compound, system, theory, remark, result
dissociation of adsorbed Al(N(CH₃)₂)2F into adsorbed Al(N(CH₃)₂)2 and adsorbed F on Al-terminated D0₂₃-ZrAl₃(110), -, optB88-vdW//rev-vdW-DF2, this method puts whole depositions too far uphill, reaction energy (each species adsorbed separately) 0.38 eV
the reaction Al(CH3)2ClF* → Al(CH3)2Cl* + F* on Al/Ru-terminated RuAl(110), -, optB88-vdW//rev-vdW-DF2, this method puts whole depositions too far uphill; an adsorbate has partly split, reaction energy (each species adsorbed separately) 0.13 eV
amorphous Si:H at 10 at.% H concentration (cell composition H₁₂Si₁₀₈), "reaction Si-Si + H2S → Si-SH + H-Si of one molecule with one Si-Si bond, reaction at one typical bond 2.41 Å long, with 4 Si around the attacked silicon and 4 Si around the outgoing one, whose remaining bonds lie 90°, 107° and 118° from the reacting bond", PBE0-D3(BJ) on r2SCAN+rVV10 geometries, the same calculation in r2SCAN+rVV10 missed its lab check on reaction energies; a learned potential made the glass; some cells of the glass have a lower form, "reaction energy (from the free gas and the empty glass, negative if favourable) -0.68 eV"
reaction MoO2(acac)2* + O* → MoO2(CH3C(O)CHC(CH2)O)(acac)* + OH* on Mo(111), acac: acetylacetonate, optB88-vdW//rev-vdW-DF2, this method puts whole depositions too far uphill, reaction energy (each species adsorbed separately) -0.48 eV
reaction Al(N(CH3)2)3* → Al(N(CH3)2)2* + N(CH3)2* on Al/Cu-terminated θ-CuAl2(101), -, RPBE//rev-vdW-DF2, this method puts whole depositions too far uphill, reaction energy (each species adsorbed separately) 0.03 eV
Si₃H₈* → SiH₃SiH₂* + SiH₃* on the Ni/Si-terminated NiSi(010) surface (b < a < c), -, optB88-vdW//rev-vdW-DF2, not checked against measurements; an adsorbate has partly split; a pose with a barely broken bond is lower, reaction energy (each species adsorbed separately) -0.84 eV
scission of surface-bound CH₃NCH into surface-bound CH₃N and CH on the Co/Si termination of CoSi₂(110), -, RPBE//rev-vdW-DF2, not checked against measurements, reaction energy (each species adsorbed separately) -0.46 eV
β-phase Si₃N₄ (0001) surface functionalized with NH₂ at 6.0 groups/nm² and NH at 6.0 groups/nm², "etch step (*N)SiF3 + COF2(g) → *N(COF) + SiF4(g) (COF2 breaking the last Si-N back bond; once the site has reacted with 2 HF; the site also has a dative bond), in-plane cell area of 1.50 nm²", r2SCAN+rVV10, not checked against measurements; other bonds change too; the by-product is still bonded; the reference surface relaxed to a lower form, "reaction energy (from the separated reactants to the adsorbed products, before desorption) -1.23 eV; desorption energy of the gaseous product 0.14 eV"
"HCHO* → CH₂* + O* on Ru(0001) with 1.3 2,4-dimethylpentadienyl ligands per nm² preadsorbed", "1.59 nm² cell, dmpd: 2,4-dimethylpentadienyl", rev-vdW-DF2, not checked against measurements, reaction energy (each species adsorbed separately) -1.01 eV
"H₂* decomposition into 2 H* over H-covered, Si-terminated tetragonal WSi₂(112) (9.6 H/nm² before reaction)", A = 1.24 nm², optB88-vdW//rev-vdW-DF2, "not checked against measurements; the layer rearranges into a higher form than its reference, and a lower one may exist", reaction energy (each species adsorbed separately) 0.14 eV
a-HfO₂ slab with a surface OH concentration of 6.7 per nm², "reaction O-ZrCl3* + H2O → O-ZrCl2(OH)* + HCl (co-reactant's ligand exchange; following O-H* + ZrCl4 → O-ZrCl3* + HCl; the grafted Zr is bonded to one O and one OH of the surface), simulation cell of area 1.19 nm²", rev-vdW-DF2//r2SCAN+rVV10, not checked against measurements; one patch of a glass that a learned potential made, "reaction energy (from the separated reactants to the separated products) 0.36 eV; reaction energy (from the separated reactants to the separated products, at the best site found) -0.01 eV; reaction energy (from the separated reactants to the adsorbed products, before desorption) -0.03 eV; desorption energy of the gaseous product 0.40 eV"
the reaction NH3* → NH2* + H* on Ir(111) precovered with 7.8 Cl per nm², 1.03 nm² cell, optB88-vdW//rev-vdW-DF2, "not checked against measurements; the layer rearranges into a higher form than its reference, and a lower one may exist; the search may have missed a lower arrangement of the layer", reaction energy (each species adsorbed separately) 1.45 eV
*CH₃CH(CH₃)NH₂ → *CH₃CH(CH₃)NH + *H on Ni₂Al₃(101̄1) (Al-terminated), -, rev-vdW-DF2, not checked against measurements, reaction energy (each species adsorbed separately) -0.93 eV
(100) silicon with a 2×1 dimer reconstruction and every dimer atom singly H-terminated, "etch step (*Si)2(*SiH)SiH + H(g) → (*Si)2SiH2 + *SiH• (H• breaking the Si-Si dimer bond; biaxially strained by +2%), in-plane cell area of 1.23 nm²", HSE06-D3(BJ)//r2SCAN+rVV10, not checked against measurements, reaction energy (from the separated reactants to the product) -1.28 eV
reaction MoCp2* → Mo(Cp)* + (Cp)* on Si-terminated Mo5Si3(110), -, optB88-vdW//rev-vdW-DF2, this method puts whole depositions too far uphill, reaction energy (each species adsorbed separately) -0.49 eV
reaction Hf(NH2)CpCl3* → HfCpCl3* + NH2* on Hf/N-terminated HfN(100), -, optB88-vdW//rev-vdW-DF2, this method puts whole depositions too far uphill, reaction energy (each species adsorbed separately) 0.10 eV
the reaction TaH2Cp2* → TaHCp2* + H* on N-terminated ε-TaN(10-11), -, r2SCAN+rVV10//rev-vdW-DF2, "this method puts whole depositions too far uphill; an adsorbate's ring lies on the surface, and has nearly left its metal", reaction energy (each species adsorbed separately) -0.67 eV
"H/Si(111) surface, H-covered everywhere but the reaction site", "reaction I* + H* → HI(g) (recombinative desorption) at two neighbouring top atoms (Si-I and Ge-H), surface supercell of 1.15 nm²", rev-vdW-DF2//r2SCAN+rVV10, not checked against measurements, reaction energy (to the separated products) 2.97 eV
"NH₃* + O* → NH₂* + OH* over Si/Ti-terminated C54-TiSi₂(131), axes labelled so that a < b < c", -, optB88-vdW//rev-vdW-DF2, not checked against measurements, reaction energy (each species adsorbed separately) 0.73 eV
surface reaction Rh(CH₂CHCHCH₂)(ads) + O(ads) → Rh(CH₂CHCHCH)(ads) + OH(ads) on Rh(100), -, optB88-vdW//rev-vdW-DF2, this method puts whole depositions too far uphill, reaction energy (each species adsorbed separately) -0.01 eV
bare InAs(110), "etch step (*As)2(*AsCl)InCl → the surface without it + InCl(g) (InCl leaving; once the site has reacted with 1 Cl2), 1.57 nm² cell", rev-vdW-DF2//r2SCAN+rVV10, not checked against measurements; it's only for a move to another site; other bonds change too, "reaction energy (to the adsorbed products, before desorption) 1.04 eV"
Cl-terminated α-cristobalite SiO₂(101) (4.9 Cl nm⁻²), "etch step (*O)3SiCl + HF(g) + H2O(g) → (*O)2SiClF + *OH + H2O(g) (HF breaking the Si-O back bond, with H2O as the proton's relay), in-plane cell area of 1.63 nm²", HSE06-D3(BJ)//r2SCAN+rVV10 with a CCSD(T) cluster correction, not checked against measurements; the product is barely a minimum, "reaction energy (from the separated reactants to the adsorbed products, before desorption) 0.35 eV"
reaction SiH3CH3* → CH3* + SiH3* on Ni-terminated δ-Ni2Si(100) (axes b < a < c) precovered with 7.6 CH3 per nm², A = 1.05 nm², rev-vdW-DF2, "not checked against measurements; the layer rearranges into a higher form than its reference, and a lower one may exist; the search may have missed a lower arrangement of the layer", reaction energy (each species adsorbed separately) 1.31 eV
the reaction Si2H6* + Cl* → SiH3SiH2* + HCl* on Si-terminated Mo3Si(110) precovered with 8.9 Cl per nm², 1.35 nm² cell, optB88-vdW//rev-vdW-DF2, "not checked against measurements; an adsorbed state may be short-lived; the layer rearranges into a higher form than its reference, and a lower one may exist", reaction energy (each species adsorbed separately) 0.54 eV
"fluorinated α-Al2O3(0001), with 15.3 F per nm²", "ligand transfer F* + SiFCl3 → Cl* + SiF2Cl2, which hands Cl to a top Al atom (originally bonded to 3 O and 3 F), 1.37 nm² cell", HSE06-D3(BJ)//r2SCAN+rVV10, not checked against measurements; a surface atom is also pulled from its site; the product has a lower form, reaction energy (from the separated reactants to the separated products) 2.67 eV; desorption energy of the gaseous product 0.86 eV
C2* decomposition to 2 C* over NiAl(100) with Al termination, -, r2SCAN+rVV10//rev-vdW-DF2, not checked against measurements, reaction energy (each species adsorbed separately) -1.37 eV
reaction cyclo[C(CH3)(Si)CHCHCHCH]* → (MeCp)* + Si* on Si-terminated ZrSi2(021) (axes c < a < b), -, r2SCAN+rVV10//rev-vdW-DF2, not checked against measurements, reaction energy (each species adsorbed separately) -0.36 eV
otherwise H-covered Ge(001)-2×1, "reaction SiH2CH3* + H* → SiH2* + CH4(g) (elimination from an adsorbed fragment; the group's CH3 leaves with the other site's H) at the two atoms of one dimer (Ge-SiH2CH3 and Ge-H), 2.56 nm² cell", rev-vdW-DF2//r2SCAN+rVV10, not checked against measurements; the path's product lies well above the lowest, "reaction energy (to the separated products) 1.30 eV; reaction energy (to the adsorbed products, before desorption) 1.20 eV; desorption energy of the gaseous product 0.10 eV"
otherwise adsorbate-free AlN(101̄0) surface, "reaction NH2* + H* → NH* + H2(g) (elimination from an adsorbed fragment; the group's H leaves with the other site's H) at two bonded surface atoms (Al-NH2 and N-H), surface supercell of 1.23 nm²", RPBE//r2SCAN+rVV10, not checked against measurements; other bonds change too; the initial surface has a lower form; the path's product lies well above the lowest; the surface rearranged as it relaxed, "reaction energy (to the separated products) 4.24 eV; reaction energy (to the adsorbed products, before desorption) 4.27 eV"
vitreous Ta₂O₅, "reaction Ta-O + CH3OH → Ta-OCH3 + H-O of one molecule with one Ta-O bond, for one representative 2.03 Å Ta–O bond, attacked Ta coordinated by 6 O, leaving O by 3 Ta, at 130° and 135° to the breaking bond", r2SCAN on r2SCAN+rVV10 geometries, the same calculation in r2SCAN+rVV10 missed its lab check on reaction energies; a learned potential made the glass; other bonds change too; the search is unsure in glasses with a metal; the attacked bond doesn't fully break, "reaction energy (from the free gas and the empty glass, negative if favourable) 1.55 eV"
borosilicate glass with a 4:15 molar ratio of boron to silicon (model composition Si₃₀B₈O₇₂), "reaction Si-O + NH3 → Si-NH2 + H-O of one molecule with one Si-O bond, site-averaged over 3 representative bonds", PBE0-D3(BJ) on r2SCAN+rVV10 geometries, the same calculation in r2SCAN+rVV10 missed its lab check on reaction energies; the glass is a bond-switching model, "reaction energy (from the free gas and the empty glass, negative if favourable) 0.95 eV"
the reaction SiH2I2* → SiH2I* + I* on Si-terminated tetragonal MoSi2(112) precovered with 1.8 C6H6 per nm², 1.65 nm² cell, r2SCAN+rVV10//rev-vdW-DF2, not checked against measurements; an adsorbed state may be short-lived, reaction energy (each species adsorbed separately) -1.17 eV